Calculated properties

## the reaction SiBrCl* → SiBr* + Cl* on Mo/Si-terminated tetragonal MoSi2(110)
r2SCAN+rVV10//rev-vdW-DF2 results
remark: the same calculation in rev-vdW-DF2 missed its lab check; the saddle is mainly another motion than the bond's breaking
activation energy from the adsorbed reactant: 0.42 eV

## initially bare Ge(100), with buckled dimers (p(2×2)), then modified (added Cl: 9.4 per nm²), recoil ejection of GeCl3 from the surface, kick along the outward normal to the group GeCl3 as a whole, which has 1 Ge-Ge bond to the surface and whose Ge lies 1.39 Å below the highest atom, 1.28 nm² cell at 0 K, one trajectory after a recoil of 2.729 eV
r2SCAN molecular dynamics results
remark: may be off, as the trajectory didn't conserve energy well
upward displacement of the GeCl3 after 34.08 fs: 0.560 Å
upward displacement of the GeCl3 after 69.81 fs: 1.05 Å
upward displacement of the GeCl3 after 114.46 fs: 1.53 Å
upward displacement of the GeCl3 after 185.91 fs: 2.00 Å
upward displacement of the GeCl3 after 315.41 fs: 2.51 Å

## the aqueous cleavage of the B-O bond of BF2-OSi(OH)3 (a cluster model of borosilicate glass) by acid hydrolysis with H3O⁺, 3 further explicit waters, etchant at 1 mol/L, associative path
ωB97M-V/C-PCM//B3LYP-D4 results
remark: this method missed its lab check
relative free energy of the product complex (PC) at 25 °C, with the sum of the isolated reactants set to zero: 17.8 kJ mol⁻¹

## rhodium silicide [Pnma], interstitial aluminum (Al_i) diffusion, lattice constants ordered as b < a < c
PBEsol on r2SCAN geometries results
remark: not checked against measurements
diffusion barrier along [010]: 0.31 eV
in-plane migration barrier, (100) plane: 0.68 eV
barrier to long-range 3D migration: 1.64 eV
solution energy at the highest saddle point, relative to bulk Al: 2.43 eV
energy cost of the true interstitial over the most stable form, where it replaces a host atom on its site: 0.13 eV
interstitial migration energy Em along a path that never takes a substitutional site: 2.06 eV

## zinc-blende GaP [F-43m], Sn on P's site, charge +1, spin 1, about C3v symmetry, nucleus: P with 4 Ga at 2.35 to 2.36 Å, 7.72 Å from the atom with the most spin, mean of 6 alike
DD-PBE0 on HSE06 geometries results
remark: the ground state is unsure
Voronoi atomic spin population ρ: 0.023 electrons

## clean GaN(10-10), surface Ga atom (bonded to 3 N, and to N of the adsorbate; level with the adsorbate-free surface's top heavy atom; Ga-N 1.86 to 1.96 Å, Ga-adsorbate N 2.01 Å) beside intact adsorbed Sn(NMe2)4, 1.01 nm⁻² coverage
HSE06 ΔSCF on r2SCAN+rVV10 geometries results
remark: its lab check passed, but had no case like this
Ga 2p3/2 CLS relative to the substrate component: 0.02 eV

## a Si dangling bond (backed by one Ge, one O and one Si) with added OH near the interface of HfO2/SiO2 on Si0.5Ge0.5(001) strained to Si, 0.4 Å into the Si0.5Ge0.5 from interface 4, the lower (001) face of Si0.5Ge0.5 against SiO2
HSE06 results
remark: one site in one model; the site was built around H, so may be tight; a lower structure may be missing; not checked against measurements
energy released on binding a free OH radical (positive if bound), charge 0 throughout: 5.17 eV
OH dissociation energy to the free OH radical, Fermi level at the valence-band edge of Si0.5Ge0.5: 5.17 eV
OH binding energy vs. the free radical, positive when bound, EF at Si0.5Ge0.5 mid-gap: 5.17 eV
binding energy of OH (positive for bound) referenced to the free OH radical, EF at the conduction-band minimum of Si0.5Ge0.5: 4.94 eV

## molybdenum-doped α-Ga2O3 (R-3c), 3.12% Ga-site substitution, 1.3×10²¹ cm⁻³, neutral dopants in a periodic supercell, undoped r2SCAN lattice parameters, without SOC
r2SCAN results
remark: not checked against measurements; other states lie between the host-like edges
calculated Δ(EC − EV) on doping for the host-like band edges: 0.133 eV

## bare Ru(0001), Hf atom (bonded to H and 8 C, and to 4 Ru of the surface) of intact adsorbed HfCp2Me2, coverage 0.99 per nm²
r2SCAN on r2SCAN+rVV10 geometries results
remark: partly dissociated, with a bond stretched by over 18%
net Bader charge of the hafnium atom in the ground state: 1.85 e
QTAIM charge of Hf in the presence of the core hole, including the hole's charge: 1.51 e
Bader electrons gained by the adsorbate upon core-hole creation (overestimates the charge transfer): 1.15

## Re/Mo(110) (single adatom)
r2SCAN+rVV10 results
remark: this method missed its lab check on metal adatoms
adsorption energy relative to the free atom (negative = bound): -6.488 eV

## isolated Au adatom at the B-type step (triangular microfacet) on Co(0001)
r2SCAN+rVV10 results
remark: this method missed its lab check on metal adatoms
adsorption energy of the adatom attached to the step from the lower terrace, free-atom reference (negative = bound): -4.146 eV

## AlH2(CH3) adsorbed on Al/Cu-terminated η2-CuAl(001) (axes b < c < a)
optB88-vdW//rev-vdW-DF2 results
remark: the same calculation in rev-vdW-DF2 missed its lab check
energy of adsorption (negative = exothermic): -2.23 eV
reaction energy of formation from solid aluminum, gaseous CH4 and gaseous H2: -0.82 eV

## sapphire (aluminum oxide), Ru_Al, charge -2, spin 1/2, about C1 symmetry, nucleus: O with 4 Al at 1.79 to 2.09 Å, 4.31 Å from the atom with the most spin
DD-PBE0 on HSE06 geometries results
remark: this charge is never the stable one
isotropic hyperfine interaction with the oxygen-17 nucleus: -4.40 MHz
anisotropic part b of the ¹⁷O hyperfine interaction (A∥ = a_iso + 2b): -0.40 MHz
CQ(¹⁷O): -2.28 MHz
Voronoi atomic spin population ρ: 0.003 electrons

## near-interface Ge vacancy in pseudomorphic Ge on Si(001), 0.7 Å into the Ge from interface 1, at a site bonded to 2 Ge + 2 Si
HSE06 results
remark: one site in one model; this method missed its lab check
energy level above the valence band of germanium for a vertical change of charge state from -1 to -2: 0.33 eV
reorganization energy in the final charge state, q = -1 → -2: 0.13 eV
energy level above the valence band of germanium for a vertical change of charge state from -2 to -1: 0.06 eV
reorganization energy in the final charge state, q = -2 → -1: 0.15 eV
configuration coordinate displacement ΔQ for the -1/-2 transition: 3.4 amu^½ Å

## HfZrO4 [Pc], Mg on Hf's site next to a vacancy of O, polar orthorhombic phase, Hf and Zr in alternate (001) planes, charge -1, spin 1/2, on the O site with 2 Hf and 1 Zr at a mean 2.11 Å, about C1 symmetry, nucleus: Zr with 6 O at 2.02 to 2.23 Å, with the most spin
r2SCAN on HSE06 geometries results
quadrupolar coupling constant of ⁹¹Zr: -59.5 MHz
Voronoi atomic spin population ρ: 0.292 electrons

## otherwise bare InSb(110), reaction CH3* + H* → CH4(g) (recombinative desorption) at two bonded surface atoms (In-CH3 and Sb-H), cell cross-section 1.80 nm² parallel to the surface
RPBE//r2SCAN+rVV10 results
remark: not checked against measurements
reaction energy to the separated products: -1.10 eV
surface reaction energy excluding product desorption: -0.99 eV
energy of desorption of the gaseous product: -0.11 eV

## Sb diffusion along the Σ5 (310)[001] symmetric tilt grain boundary in fcc Rh
r2SCAN results
remark: this method missed its lab check
diffusion activation energy along [1-30], including any defect formation: 1.70 eV

## conversion of adsorbed NH3 and adsorbed oxygen into adsorbed NH2 and adsorbed OH on Al/Ru-terminated RuAl(110)
rev-vdW-DF2 results
remark: the barrier may be too low, as DFT didn't follow the whole path
N-H bond length in the transition state (breaking bond): 1.60 Å
H-O bond length in the transition state (forming bond): 1.06 Å
ν‡ (magnitude of the imaginary frequency, fixed slab): 200 cm⁻¹
net charge on the adsorbate at the saddle point (Bader partitioning): -1.15 e
zero-point energy correction to the forward activation energy: -0.12 eV

## initially unpassivated gold (100) surface with iodine adsorbed to an areal density of 0.7 atoms/nm², simulation cell with a 1.34 nm² cross-section parallel to the surface
r2SCAN+rVV10 results
number of severed backbonds in the slab cell: 0

## α-cristobalite SiO2(101) surface with 4.9 single silanol groups per nm², band of the Si-O stretch of OH bonded to Si (mixed with the bend of OH bonded to Si; motion of the slab's own bonds; the lower in wavenumber of 2 such; 2 modes per cell) at the reacting site before the step O-SiMe3* + AlMe2(OiPr) → O-AlMe(OiPr)* + SiMe4 (earlier: SiMe3(NMe2) binds at O-H and loses NMe2 as HNMe2), cell covering 1.6 square nanometres
PBEsol results
mean internuclear distance r of the bonds taking part in the stretch: 1.640 Å

## gaseous Ga(C5Me5)Me2, name: dimethyl(pentamethylcyclopentadienyl)gallium
binary-encounter-Bethe (BEB) theory on G0W0 levels//ωB97X-D3(BJ) results
remark: not checked against measurements
electron-impact total ionization cross section (TICS) at 50 eV: 35.7 Å²
electron-impact total ionization cross section (TICS) at 70 eV: 37.3 Å²
electron-impact total ionization cross section (TICS) at 100 eV: 36.0 Å²
electron-impact total ionization cross section (TICS) at 200 eV: 28.4 Å²
electron-impact total ionization cross section (TICS) at 500 eV: 16.7 Å²
electron-impact total ionization cross section (TICS) at 1000 eV: 10.2 Å²

## monoclinic hafnia, (Nb_Hf–H_i) defect complex, overall spin moment 0 μB when the defect charge is 0, 1 μB when it is -1
HSE06 results
remark: such energies were too low in their lab check
vertical emission energy for radiative electron capture at charge state 0: 0.53 eV
vertical optical transition energy for electron ionization at q = -1: 2.37 eV

## gaseous Nb(O)Et3, name: triethyloxoniobium
binary-encounter-Bethe (BEB) theory on G0W0 levels//ωB97X-D3(BJ) results
remark: not checked against measurements
Maxwellian-averaged ionization rate coefficient at an electron temperature of 2 eV: 6.5e-16 m³/s
Maxwellian-averaged ionization rate coefficient at an electron temperature of 3 eV: 5.3e-15 m³/s
Maxwellian-averaged ionization rate coefficient at an electron temperature of 5 eV: 3.4e-14 m³/s
Maxwellian-averaged ionization rate coefficient at an electron temperature of 10 eV: 1.8e-13 m³/s

## Cu substituting for Al at the coincidence interface of IrAl(110) with O-terminated α-quartz SiO2(0001), one solute atom per 1.27 nm², matched at 10:6 surface cells, rotated by 0°, SiO2 strained by 1.4% and -0.6%
PBEsol results
remark: not checked against measurements; an idealized interface, with no sites tried inside the SiO2; the partner has distorted
lowest segregation energy, referenced to a substitutional site in bulk IrAl (negative values favour segregation): 0.77 eV

## non-crystalline MgSiO3, reaction Mg-O + NH3 → Mg-NH2 + H-O of one molecule with one Mg-O bond, for cleavage of one typical Mg–O bond of length 1.96 Å, Mg center bound to 4 O, departing O bound to 1 Si and 3 Mg, angles at O of 90°, 95° and 156° to the bond
r2SCAN+rVV10 results
remark: a learned potential made the glass; the attacked bond doesn't fully break
calculated HOMO–LUMO gap of the transition-state cell at Γ: 3.80 eV
calculated Eg(Γ) of the product cell: 3.61 eV

## magnesia, (B_Mg–F_O) defect complex, charge +1, spin 1/2, about Cs symmetry, nucleus: F with 5 Mg at 2.00 to 2.20 Å, part of the defect, 2.75 Å from the atom with the most spin
HSE06 results
remark: in a test radical the isotropic part was over 25% off the all-electron value
smallest-magnitude principal value of the ¹⁹F hyperfine tensor: 349 MHz
¹⁹F principal hyperfine coupling constant (intermediate in magnitude): 349 MHz
principal value of A(¹⁹F) with the largest magnitude: 435 MHz
AFC^core(¹⁹F): -10.7 MHz

## polar orthorhombic (Pca21) HfO2 with Li on 6.25% of the cation sites and compensating vacancies on 4.69% of the O sites, stress-free, one quasi-random Hf30Li2O61 cell, uniform polarization reversal through the tetragonal structure
r2SCAN results
remark: not checked against measurements; the tetragonal structure is distorted
ferroelectric switching energy barrier: 22.3 meV per formula unit
ΔE(reversed − initial), same dopant site occupancy: 6.4 meV per formula unit
switched charge density along c divided by two (Ps): 39.3 μC/cm²

## clean NiAl(110) surface, ordered monolayer of the thiol C12H23F3S (R-SH → RS* + ½ H2, R = 12,12,12-trifluorododecyl), surface density 2.89 molecules per nm², 1 in each cell
r2SCAN+rVV10 on rev-vdW-DF2 geometries results
remark: not checked against measurements
grafting energy per molecule from the vapour onto the ungrafted surface (favourable when negative): -2.34 eV
substrate work function before coating: 4.88 eV

## gaseous PHBr2, name: dibromophosphine
G0W0@ωB97X-D3(BJ)//ωB97X-D3(BJ) results
electron binding energy of occupied level 7, numbered downward from the highest with degenerate levels taken together: 19.9 eV

## aqueous cleavage of the Ga-O bond of Ga(OH)2(H2O)-OIn(OH)2(H2O) (a cluster model of an oxide of In, Ga, Zn or Sn, such as IGZO or ITO) by H2O2 (keeping its O-O bond), with 3 extra explicit water molecules and 1 M etchant, route where the new group first attaches to the metal
LC-ωPBE-D3(BJ)/SMD//B3LYP-D4 results
remark: this method missed its lab check; includes the metal's uptake of water; the metal may hold too few waters; forms with a further bridge, which can be much lower, were left out
relative Gibbs energy of the pre-reactive complex (25 °C, separated reactants as zero): -41.8 kJ mol⁻¹
relative Gibbs energy of TS1 (Ga-O bond forming and H transfer, 25 °C, separated reactants taken as zero): -23.0 kJ mol⁻¹
ΔG(INT) relative to isolated reactants (bond unbroken, new metal-bound group other than H₂O, T = 25 °C): -35.1 kJ mol⁻¹
free energy of the second transition state (Ga–O bond breaking) relative to the isolated reactants at 25 °C: 0.8 kJ mol⁻¹
relative free energy of the product complex (PC) at 25 °C, with the sum of the isolated reactants set to zero: -20.1 kJ mol⁻¹

## diamond(111), with one H on each top C atom, after replacing 1.1 H per nm² by Cl, reaction H(surface) + 1/2 Cl2(g) → Cl(surface) + 1/2 H2(g), simulation cell with a 0.88 nm² cross-section parallel to the surface
RPBE//r2SCAN+rVV10 results
remark: r2SCAN+rVV10 missed its lab check on metals
mean energy of reaction for building up this coverage from zero: 0.07 eV

## SiO2/Si(001), added O atom (bonded to 1 H at 0.96 Å and 1 Si at 1.62 Å with an angle of 118°; 2.7 Å into the amorphous SiO2 from the interface) at a Si dangling bond (backed by three O) with added OH (charge 0; 2.6 Å into the amorphous SiO2 from the interface) in a stack
r2SCAN ΔSCF on HSE06 geometries results
remark: atoms' shifts narrowly missed their lab check; one small model of the interface
O 1s binding energy shift relative to the average inside the defect-free amorphous SiO2: 0.27 eV